1. InAs (F$\bar{4}$3m), shear plane (001), shear direction [100], remaining stresses zero: DFT (r2SCAN) length of the most stretched In–As bond at 17.5% shear strain 2.719 Å, length of the most stretched In–As bond at 21% shear strain 2.738 Å, length of the most stretched In–As bond at 24.5% shear strain 2.755 Å, length of the most stretched In–As bond at 28% shear strain 2.768 Å, length of the most stretched In–As bond at 29.8% shear strain 2.772 Å, length of the most stretched In–As bond at 30.6% shear strain 2.775 Å
2. CH2 adsorbed on Ir(100): RPBE//rev-vdW-DF2 (remark: the same calculation in rev-vdW-DF2 missed its lab check) E$_{form}$ using CH$_4$ gas and H$_2$ gas as references 0.78 eV
3. reaction Rh(cod)(Cp)* → Rh(cod)* + (Cp)* on Rh(211), cod: 1,5-cyclooctadiene: harmonic transition-state theory on rev-vdW-DF2 (remark: this method missed its lab check on barriers; an adsorbate's ring lies on the surface, and has nearly left its metal) log₁₀ of the forward rate constant k$_f$ (s⁻¹) at 200 °C 10.9, log₁₀ of the forward rate constant k$_f$ (s⁻¹) at 300 °C 11.3, log₁₀ of the forward rate constant k$_f$ (s⁻¹) at 400 °C 11.6
4. fluorinated TiO$_2$ anatase (101) carrying 5.2 atop and 5.2 bridging F per square nanometre, after each of 0.9 O per square nanometre was replaced by 2 F, 1.16 nm² surface cell: r2SCAN+rVV10 (remark: a rebuilt layer, which a real surface needn't reach; from a provisional projection) mean ICOHP of the intact back bonds to F before the modification (lifted surface Ti bonded to 1 F of the added atoms) -3.18 eV, mean ICOHP of the intact back bonds to F after the modification (lifted surface Ti bonded to 1 F of the added atoms) -2.44 eV
5. a-In-Zn-O (cation ratio In:Zn = 2:1), O atom (bonded to 2 In and 2 Zn; 3.53 Å from the defect) at an O vacancy holding one H (charge +1; as H on metal; the missing O was bonded to 4 In; nearest metals In at 2.1 Å, In at 2.2 Å, In at 2.4 Å, In at 2.8 Å and Zn at 3.7 Å): DFT (r2SCAN) (remark: not checked against measurements; a learned potential made the glass; the structure isn't a minimum in HSE06; without the cell's charged background, about 0.2 eV higher per unit of positive charge; with the core hole its sign may differ) initial-state O 1s binding energy relative to the average for oxygen in the defect-free film 0.18 eV, change in the atom's initial-state O 1s binding energy on introducing the defect -0.05 eV
6. wurtzite AlN, defect pair of aluminum-site boron and aluminum-site germanium, charge 0, spin 1/2, about C1 symmetry, nucleus: Al with 4 N at 1.88 to 1.90 Å, 6.12 Å from the atom with the most spin: DD-PBE0 on HSE06 geometries (remark: this charge is never the stable one) ²⁷Al nuclear quadrupole coupling constant (NQCC) 2.18 MHz, Voronoi spin population of the atom 0.012 electrons
7. amorphous SiO2 with 4.1 F per nm², etch step (*O)3SiF + Cl2(g) → (*O)2SiClF + *OCl (Cl2 breaking the Si-O back bond), at a site where one Si atom starts bonded to F at 1.56, O at 1.61, O at 1.62, O at 1.63 Å, 1.45 nm² cell: r2SCAN+rVV10 (remark: this method missed its lab check on barriers; a lower path may exist; a spin crossing wasn't calculated; one patch of a glass that a learned potential made; one site of one small amorphous model; the surface is metastable, as it has a lower form) barrier height measured from the adsorbed state 3.35 eV, saddle-point energy relative to the separated reactants 2.98 eV, activation energy of the reverse reaction 2.70 eV, effective activation energy E$_a$,eff (largest uphill climb from any state to a later one) 3.35 eV
8. Ta$_5$N$_6$ (P6$_3$/mcm), interstitial manganese: optB86b-vdW on r2SCAN geometries (remark: not checked against measurements; a structure wasn't relaxed in its final electronic state; the lone guest isn't fully relaxed) heat of solution of Mn from bulk manganese 1.95 eV
9. bare Pd(111) surface, ordered monolayer of the carboxylic acid C19H38O2 (R-COOH → RCOO* + ½ H2, R = octadecyl), molecular coverage 4.36 nm⁻², 2 per periodic cell: rev-vdW-DF2 (remark: this kind of calculation missed its lab check; r2SCAN+rVV10's magnetism here may be an artefact) d$_{SAM}$ (top uncoated-surface atom to top adsorbate atom, excl. H) 20.1 Å
10. Ga-doped wurtzite Zn$_{0.67}$Mg$_{0.33}$O with Ga on 8.33% of cation sites and charge-compensating vacancies on 4.17% of cation sites, σ = 0, single SQS configuration, Zn$_{26}$Mg$_{16}$Ga$_4$O$_{48}$: r2SCAN+rVV10 (remark: this method missed its lab check) optical dielectric constant normal to the c-axis 3.58, ε$_∞$ parallel to c 3.64
11. wurtzite GaN (P63mc), Ca on Ga's site next to Mn on Ga's site, charge +1, spin 1, about Cs symmetry, nucleus: Ga with 4 N at 1.91 to 2.02 Å, 3.25 Å from the atom with the most spin, mean of 2 alike: hybrid DFT (HSE06) (remark: the isotropic part lacks core polarization) isotropic hyperfine parameter a(⁶⁹Ga) 24.6 MHz, Ga-69 dipolar hyperfine constant A$_{dip}$ (A∥ = A$_{iso}$ + 2A_dip) 2.05 MHz
12. β-Ga2O3 (C2/m), Ca on Ga's site next to a vacancy of Ga, on the Ga site with 4 O neighbours at a mean 1.84 Å and the Ga site with 6 O neighbours at a mean 2.00 Å, net spin 0 μB at charge -2 and 1 μB at charge -3, in a metastable form at charge -2: DD-r2SCAN (remark: one charge is never the lowest (negative U); may be a broken-symmetry spin state; the pair isn't bound at some charges; an unsure charge correction; the host also self-traps holes; such barriers missed their lab check, and real ones can be far lower) non-radiative hole-capture barrier by Marcus theory, starting from charge state -3 0.20 eV
13. C$_2$H$_2$* → 2 CH* over Al–Co-terminated CoAl(110) bearing 4.4 AlCl per nm², surface cell area 0.91 nm²: harmonic transition-state theory on rev-vdW-DF2 (remark: this method missed its lab check on clean surfaces' barriers; the barrier may be too high, as the path starts above the reactants' lowest state) log₁₀ of the forward rate constant k$_f$ (s⁻¹) at 200 °C -5.3, log₁₀ of the forward rate constant k$_f$ (s⁻¹) at 300 °C -2.0, log₁₀ of the forward rate constant k$_f$ (s⁻¹) at 400 °C 0.2, log10 of the reverse rate coefficient in s⁻¹ per surface site at 300 °C, for unit coverages of the reacting species 0.7
14. bare m-HfO$_2$(001) surface, Si atom (bonded to N and 3 C) of intact adsorbed SiMe3(NMe2), coverage = 0.95/nm2: r2SCAN ΔSCF on r2SCAN+rVV10 geometries (remark: its lab check passed, but had no case like this; the surface is metastable, as it has a lower form; a bond of the surface opens) binding energy E$_b$ of the silicon 2p3/2 level with respect to the vacuum level of the surface without adsorbates (calibrated to one measured line) 106.53 eV
15. polar orthorhombic (Pca21) Hf0.75Zr0.25O2 with Y on 12.5% of the cation sites and compensating vacancies on 3.12% of the O sites, stress-free, one quasi-random Hf21Zr7Y4O62 cell: r2SCAN+rVV10 average clamped static dielectric constant 22.8, ε$_{aa}$(0) at fixed strain, a being the long axis 19.7, κ along b (static, fixed strain) 22.9, static k value along the polar c axis at fixed strain 25.9
16. Mo$_3$Si (Pm$\bar{3}$n), silicon-site antimony: PBEsol on r2SCAN geometries (remark: not checked against measurements) defect formation energy of dissolved Sb, chemical potentials fixed by bulk Sb and bulk Si 1.97 eV
17. vitreous GeS$_2$, reaction Ge-S + NH3 → Ge-NH2 + H-S of one molecule with one Ge-S bond, for cleavage of one 2.14 Å bond selected for a low transition-state energy, where the attacked Ge has 3 S neighbors and the departing S has 2 Ge neighbors, with an Ge–S–Ge angle of 100°: r2SCAN on r2SCAN+rVV10 geometries (remark: not checked against measurements; a learned potential made the glass) insertion energy of the intact molecule from the gas phase to a site beside the bond in the empty glass -1.73 eV
18. ZrSiO$_4$ (I4$_1$/amd), silicon-site vanadium: DD-RSH-CAM closest vanadium–oxygen distance, charge state +1 1.67 Å, off-center displacement of V (charge state +1) 0.00 Å, closest vanadium–oxygen distance, charge state 0 1.75 Å, off-center displacement of V (charge state 0) 0.00 Å, closest vanadium–oxygen distance, charge state -1 1.83 Å, off-center displacement of V (charge state -1) 0.00 Å
19. a-Ga-Zn-O (cation ratio Ga:Zn = 1:5), Zn atom (bonded to 4 O; 3.62 Å from the defect) at an O vacancy holding two H (charge +2; as one H on metal and a hydroxyl; the missing O was bonded to 4 Zn; nearest metals Zn at 1.9 Å, Zn at 1.9 Å, Zn at 2.3 Å, Zn at 2.9 Å and Zn at 3.1 Å): LAK on r2SCAN geometries (remark: such values missed their lab check; a learned potential made the glass) ⁶⁷Zn NQCC (C_Q) 15.6 MHz
20. (0001) face of beta-Si$_3$N$_4$ carrying 6.0 NH$_2$ sites and 6.0 NH sites per nm², band of the symmetric N-H stretch of NH2 bonded to Si (one mode per cell) at the reacting site after the step Ru(dmbd)(CO)3 → Ru(dmbd)(CO)2* + CO (dmbd = 2,3-dimethylbutadiene), cell area 1.5 nm²: DFT (PBEsol) (remark: not checked against measurements; the product may have lower forms) infrared band strength per cell for out-of-plane polarisation 1.0 km/mol
21. ZrB$_2$ (P6/mmm), interstitial vanadium diffusion: DFT (r2SCAN) (remark: not checked against measurements; may not be converged with the cell's size) dissolution energy of V at the rate-limiting saddle point (reference: bulk vanadium) 11.06 eV
22. bare (001) surface of C54-TiSi$_2$, surface Si atom (bonded to Si and 4 Ti, and to C of the adsorbate; 0.1 Å above the adsorbate-free surface's top heavy atom) beside intact adsorbed RuCp2, coverage = 0.64/nm2: r2SCAN on r2SCAN+rVV10 geometries (remark: the thin slab distorts; the surface is metastable, as it has a lower form; partly dissociated, with a bond stretched by over 18%; a bond of the surface opens) Bader charge on Si in the ground state 0.16 e, atoms-in-molecules (AIM) charge on Si with the core vacancy present and its charge counted -0.56 e
23. bilayer PbBr$_2$ with CdI$_2$-type layers stacked antiparallel in AbC AcB order, stacking listed bottom to top, anions in uppercase: rev-vdW-DF2 (remark: not checked against measurements; sensitive to the choice of valence shells) interlayer spacing d (between the facing atomic planes) 2.954 Å
24. a-In-Ga-O (cation ratio In:Ga = 1:2), O atom (neighbours Ga at 1.83 Å (which has 4 O), Ga at 1.89 Å (4 O), In at 2.16 Å (4 O)), quenched structure 4, no defects, broadening of 1 eV, energy axis shifted so the ZnO peak matches experiment: LAK with a full core hole on r2SCAN geometries (remark: not checked against measurements; a learned potential made the glass) σ$_{peak}$ (O K-edge absorption, 1st of 3 peaks) 1.22 Mb, O K-edge absorption cross section at the 2nd of 3 peaks 1.13 Mb, σ$_{abs}$ at the 3rd of 3 O K-edge peaks 0.39 Mb